compound & symmetry & system & functional & remark & result \\
\hline
Ta3NiGe2Si2 & Pmm2 & - & MACE-MPA-0 (machine-learned potential) & doubtful: it relaxed to a cell whose proportions differ from the given one's by over 8% & average volume per atom 15.4 Å3/atom \\
Ta$_{2}$MnSe$_{4}$ & C2/m, monoclinic & uud spin arrangement & v2-sregTM & - & density of states within about 0.4 eV of the Fermi energy 0.346 states/eV per atom; DOS spin polarization near E$_{F}$ 4.97 %; maximum atom-resolved spin moment 4.031 μB \\